Computed values

Q: What does r2SCAN+SOC give for monoclinic CaYIrZn (C2)?
A: The D(E) averaged from about 0.4 eV below to about 0.4 eV above EF is 0.605 states/eV per atom.

Task: estimate the r2SCAN+D3(BJ) result for a Br-on-O substitution in ilmenite-type magnesium metasilicate (4.17% Br-doped).
Answer: total spin magnetic moment of the cell 1 μB and maximum local spin moment 0.190 μB

Task: estimate the rev-vdW-DF2 result for monoclinic WMo2STe5 (Cm).
Answer: V/N 24.5 A^3/atom

Q: What does HSE06 hybrid DFT give for a neutral Nb vacancy in trigonal Ba3YNb2O9 (P-3m1) (supercell size: 30 atoms)?
A: The D(E) averaged from about 0.4 eV below to about 0.4 eV above EF is 0.401 states/eV per atom.

Q: What does HSE06 hybrid DFT give for a (001)-oriented film of Sc2Zr2N3 (thickness ≈ 11 Å, indices referred to the ordered cell, Ti substituted for the outermost Zr)?
A: The calculated bandgap energy is 0.00 eV.

Task: estimate the r2SCAN meta-GGA result for the (010) surface of LaYPt2 (Amm2) (7.6 Å film).
Answer: WF 3.15 eV

Q: What does HISS give for MgPtPdAl (F-43m)?
A: The calculated bandgap energy is 0.00 eV.

Task: estimate the DFT (PBEsol) result for a (10-11)-oriented film of Cr2Rh2C (slab thickness of about 9 Å, surface indexed in the ordered cell).
Answer: total magnetic moment per atom 0.13 Bohr magnetons per atom

Q: What does HSE06 hybrid DFT give for a (100)-oriented surface of orthorhombic W2TiVO8 (Imm2) (10.1 Å thin film) (remark: doubtful)?
A: The electron affinity (EA) is 4.01 eV.

Q: What does DFT (PBEsol) give for a (110)-oriented surface of cubic MnRhCoSi (F-43m) (6.1 Å thin film)?
A: The average distance from each atom to its closest neighbor is 2.416 angstrom, the extent of the slab's atomic coordinates along the surface normal is 4.427 angstrom and the smallest interatomic separation is 2.303 angstrom.

Q: What does DFT-LDA give for a (110)-oriented surface of monoclinic Y3Sc7 (C2/m) (9.0 Å thin film)?
A: The D(E) averaged from about 0.2 eV below to about 0.2 eV above EF is 2.210 states/eV per atom.

Task: estimate the r2SCAN meta-GGA result for a neutral Sb vacancy in hexagonal ordered ScAs0.5Sb0.5 (P63/mmc) (supercell size: 32 atoms).
Answer: average nearest-neighbor outward relaxation at the defect site 0.046 angstrom and largest host-atom relaxation distance 0.046 angstrom

Task: estimate the DFT (PBEsol) result for monoclinic Fe2Ni5 (C2/c).
Answer: total magnetic moment per atom 1.20 Bohr magnetons per atom

Task: estimate the DFT (PBEsol) result for MoAl5 (P6322).
Answer: D(E) averaged from about 0.4 eV below to about 0.4 eV above EF 0.200 states/eV per atom

Task: estimate the OFR2 result for orthorhombic RuPd2Ni3GeSi2 (Amm2).
Answer: D(E) averaged from about 0.4 eV below to about 0.4 eV above EF 0.501 states/eV per atom and E_mix (ref. Pd3Ni3GeSi2 and Ru3Ni3GeSi2, both P-62m) 29.14 meV atom⁻¹

Q: What does optPBE-vdW give for a (010)-oriented surface of orthorhombic Pd2Cu3Ga8 (Cmmm) (12.3 Å thin film) (remark: doubtful: it includes the strain energy of another functional's geometry)?
A: The surface energy is 1.04 J m⁻².